Simulation summary

Calculations on an O atom (neighbours Ga at 1.82 Å (which has 4 O), In at 2.16 Å (5 O), In at 2.19 Å (6 O); 3.47 Å from the defect) at an O vacancy with one H 2.3 Å away (charge +1; as H on metal; the missing O was bonded to 1 In, 1 Ga and 1 Zn; the metals nearest to the vacant site are In at 2.1 Å, Zn at 2.4 Å, Ga at 3.3 Å, In at 3.5 Å and Zn at 3.7 Å) in low-density a-InGaZnO4 model with ρ = 5.24 g·cm⁻³ with HSE06 ΔSCF on r2SCAN geometries (remark: not checked against measurements; a learned potential made the glass; includes a lasting rearrangement of the glass; without the cell's charged background, about 0.2 eV higher per unit of positive charge) yield an O 1s core-level binding energy shift relative to the O average in the defect-free film of -0.35 eV.
With HSE06 ΔSCF on r2SCAN geometries, we obtain for an O atom (neighbours In at 2.02 Å (which has 5 O), In at 2.13 Å (6 O), In at 2.16 Å (5 O), In at 2.51 Å (5 O); 2.73 Å from the defect) at an O vacancy holding one H (charge +1; as H on metal; the missing O was bonded to 2 In, 1 Ga and 1 Zn; nearest metals Ga at 1.8 Å, Zn at 2.1 Å, In at 2.2 Å, In at 2.5 Å and In at 3.4 Å) in amorphous oxide with a metal composition of In:Ga:Zn = 3:2:1 (remark: not checked against measurements; a learned potential made the glass; without the cell's charged background, about 0.2 eV higher per unit of positive charge) an O 1s core-level binding energy shift relative to the O average in the defect-free film of 0.46 eV.
Calculations on the O atom (of those within 4 Å) whose 1s level changes most at interstitial H (charge -1) in amorphous In-Ga-Zn oxide (In:Ga:Zn = 2:3:1) with r2SCAN ΔSCF (remark: not checked against measurements; a learned potential made the glass; without the cell's charged background, about 0.2 eV higher per unit of positive charge; some sites aren't minima in HSE06; some sites include a lasting rearrangement of the glass; most sites probably have a lower form) yield a mean O 1s core-level binding-energy shift over the 3 sites bonded to 1 In, 1 Ga and 1 Zn (relative to the O mean in the defect-free film) of -0.62 eV.
Calculations on Si on Zr's site next to a vacancy of O in monoclinic ZrO2 (P21/c) (charge 0, on the O site with 3 Zr at 2.05 to 2.16 Å, atom: O with 1 Si at 1.69 Å and 2 Zr at 2.14 to 2.22 Å, 1.7 Å from the defect) with r2SCAN ΔSCF (remark: such values missed their lab check) yield an O 1s BE shift referenced to the same crystallographic site in the pristine host of 0.54 eV, an O 1s core-level shift with respect to the site-averaged pristine bulk value of 0.31 eV, an initial-state contribution to the O 1s core-level shift relative to the same site in the perfect crystal of 0.30 eV and a final-state term of the O 1s CLS (referenced to the equivalent site in the defect-free bulk) of 0.24 eV.
Calculations on an O atom (bonded to 1 H at 0.96 Å and 1 Si at 1.61 Å with an angle of 117°; bonded to the added H; 1.8 Å into the amorphous SiO2 from the interface) at interstitial H (charge +1; 2.3 Å into the amorphous SiO2 from the interface) in a stack of a-Al2O3 on a-SiO2 with PBEsol ΔSCF on HSE06 geometries (remark: atoms' shifts narrowly missed their lab check; one small model of the interface; includes a wider rearrangement of the stack) yield a defect-induced shift in the O 1s binding energy of the same atom of 0.66 eV, an initial-state contribution to the O 1s core-level shift relative to the same atom without the defect of 0.48 eV and a core-hole screening contribution to the O 1s shift with respect to the same atom in the absence of the defect of 0.18 eV.
With r2SCAN ΔSCF on r2SCAN+rVV10 geometries, we obtain for an O atom (in C9H21O3Ti; bonded to C and Ti; one of 3 alike) of the adsorbed product of the step O-H* + Ti(OiPr)4 → O-Ti(OiPr)3* + iPrOH on Ge(100)(2×1) with 0.5 ML OH and 0.5 ML H paired on each dimer, with OH confined to one side of the row (coverage 0.78 per nm²) (remark: not checked against measurements; the product may have lower forms) an O 1s CLS relative to the O bonded to C and Ti in gas-phase titanium(IV) isopropoxide, Ti(OiPr)4 of -0.48 eV, an initial-state part of the O 1s shift (relative to O bonded to C and Ti in gaseous Ti(OiPr)4) of 0.78 eV and a final-state (screening) part of the O 1s shift (relative to O bonded to C and Ti in gaseous Ti(OiPr)4) of -1.26 eV.
Calculations on an O atom (in C7H9O3Ru; bonded to O and C; one of 2 alike) of the adsorbed product of the step O-Ru(EtCp)* + O3 → O-Ru(EtCpO3)* (earlier: Ru(EtCp)(dmpd) binds at O-H and loses dmpd as Hdmpd; dmpd = 2,4-dimethylpentadienyl) on SiO2(101) (α-cristobalite, single SiOH: 4.9 nm⁻²) (coverage 0.61 per nm²) with PBEsol ΔSCF on r2SCAN+rVV10 geometries (remark: not checked against measurements; the product may have lower forms; less sure, as electrons probably drifted into a level that the hole pulls down) yield an O 1s BE shift (reference: O attached to O in O3 vapor) of -2.71 eV.
With r2SCAN ΔSCF on HSE06 geometries, we obtain for an O atom (bonded to 1 O at 1.45 Å and 2 Ga at 2.00 to 2.15 Å; 3.5 Å from the defect's centre; 5.2 Å into the amorphous InGaZnO4 from the interface) at a Ga vacancy with added 2 H (charge +1; 2.1 Å into the amorphous InGaZnO4 from the interface) in a stack of amorphous SiO2 on amorphous InGaZnO4 (remark: atoms' shifts narrowly missed their lab check; one small model of the interface; includes a wider rearrangement of the stack; an unsure alignment; atoms move off their sites) a defect-induced shift in the O 1s binding energy of the same atom of 1.86 eV.
With HSE06 ΔSCF on r2SCAN geometries, we obtain for a pair made of substitutional lanthanum on the hafnium site and the hydrogen interstitial in monoclinic HfO2 (charge -2, atom: O with 2 Hf at 1.98 to 2.08 Å, 1 La at 2.28 Å and 1 O at 2.42 Å, 2.3 Å from the defect) (remark: such values missed their lab check) an O 1s BE shift referenced to the same crystallographic site in the pristine host of -1.03 eV and an O 1s core-level shift with respect to the site-averaged pristine bulk value of -1.29 eV.
With r2SCAN ΔSCF on r2SCAN+rVV10 geometries, we obtain for a surface O atom (bonded to H and 3 La; 0.2 Å below the adsorbate-free surface's top heavy atom) beside reacted SiHCl3 (split into Cl2HSi (on O) and Cl (on La)) on hydroxylated hexagonal La2O3(0001), with 10.0 OH per nm² (coverage 0.83 per nm²) (remark: its lab check passed, but had no case like this; one of several forms of this termination; the surface is metastable, as it has a lower form; the substrate's O line converged slowly; other products may be lower; a little less sure, as it converged slowly) an O 1s binding energy shift relative to the substrate peak of 1.97 eV and a ΔBE_final(O 1s) vs. substrate peak of 1.35 eV.
Calculations on an O atom (bonded to 1 H at 0.98 Å, 1 Si at 1.70 Å and 1 Hf at 2.19 Å; bonded to the added H; 2.3 Å into the amorphous SiO2 from the SiO2/HfO2 interface nearest the channel's lower face) at interstitial H (charge +1; 2.8 Å into the amorphous SiO2 from the SiO2/HfO2 interface nearest the channel's lower face) in a stack of HfO2/SiO2 on strained Si0.75Ge0.25(001) lattice-matched in plane to Si with PBEsol ΔSCF on HSE06 geometries (remark: atoms' shifts narrowly missed their lab check; one small model of the interface; the alloy is an ordered stand-in) yield an O 1s BE shift vs. the mean BE inside defect-free a-SiO2 on the channel's top surface of 1.43 eV, an initial-state (ground-state) contribution to the O 1s CLS vs. the mean line in defect-free amorphous SiO2 on the upper face of the channel of 1.45 eV and a final-state (screening) part of the O 1s shift relative to the mean line inside the amorphous SiO2 on the channel's upper face without the defect of -0.02 eV.
Calculations on an O atom (bonded to 2 Si at 1.75 Å and 1 Hf at 2.19 Å; 4.4 Å from the defect's centre; 0.3 Å into the amorphous SiO2 from the interface) at an O vacancy (charge +2; 1.9 Å into the amorphous SiO2 from the interface) in a stack of layer of (001)-oriented m-HfO2 with an amorphous SiO2 underlayer with r2SCAN ΔSCF on HSE06 geometries (remark: atoms' shifts narrowly missed their lab check; one small model of the interface; includes a wider rearrangement of the stack; includes this model's interface dipole) yield an O 1s core-level shift (CLS) referenced to the mean binding energy within the m-HfO2 in the absence of the defect of 3.15 eV.